According to HSE06 on r2SCAN geometries, an In atom (bonded to 5 O at 2.08 to 2.17 Å) in low-density amorphous InGaZnO4 (5.53 g/cm³) (pristine, quenched model 1) (remark: such values missed their lab check, which had only other elements; a learned potential made the glass) has a ¹¹⁵In NQCC (C_Q) of -193 MHz.